{"compound": "Na2ZnSiO4", "space_group": "No. 7", "method": "HSE06", "calculated bandgap [eV]": 5.1}
{"compound": "CaFeOSe", "space_group": "No. 62", "system": "temperature: 300", "method": "Boltzmann equation in the hybrid HSE06", "remark": "without scattering by spins", "direction-averaged lattice thermal conductivity κ_lat at 300 K from the HSE06 phonon BTE [W/m-K]": 5.52, "HSE06-BTE phonon thermal conductivity at 300 K, minimised over all directions [W/m-K]": 4.42, "max-to-min anisotropy ratio of the phonon thermal conductivity at 300 K from HSE06 BTE calculations": 1.38}
{"compound": "Na2Tl3Bi", "space_group": "C2/m", "method": "r²SCAN+rVV10", "volume per atom [Å³/atom]": 28}
{"compound": "Ti4GeSi3", "space_group": "No. 11", "method": "r2SCAN", "mean linear thermal expansion coefficient at 300 K within the full quasi-harmonic approximation (r2SCAN) [ppm/°C]": 8.9, "lowest principal thermal expansivity at 300 K from r²SCAN [ppm/°C]": 7.1, "maximum directional CTE α_max (r2SCAN, 300 K) [ppm/°C]": 10.3}
{"compound": "CrSeCl (001)", "space_group": "No. 59", "method": "r²SCAN+rVV10", "valence band maximum below the vacuum level [eV]": 6.5}
{"compound": "MgAl2SiN4", "space_group": "No. 121", "method": "r²SCAN+rVV10", "lattice contribution to the thermal conductivity along a at 300 K (Boltzmann transport, r2SCAN functional) [W/m-K]": 127.81, "component of the lattice thermal conductivity tensor along b at 300 K (DFT-r2SCAN, BTE) [W/m-K]": 127.81, "c-axis lattice thermal conductivity at 300 K from the Boltzmann transport equation with r2SCAN [W/m-K]": 120.78, "thermal-conductivity-weighted median phonon mean free path at 300 K from r2SCAN BTE calculations [nm]": 170.0, "r2SCAN-BTE orientationally averaged lattice thermal conductivity at 300 K in the isotopically pure limit [W/m-K]": 133.82, "four-phonon scattering rate of heat-carrying phonons normalized to their total rate at 300 K (Boltzmann equation, r2SCAN functional) [%]": 1.8}
{"compound": "Zn2NiTa2O8", "space_group": "No. 15", "method": "r2SCAN", "bulk modulus [GPa]": 156}
{"compound": "ZnSb2O6", "space_group": "No. 136", "method": "r2SCAN", "heat of formation [eV atom⁻¹]": -1.6}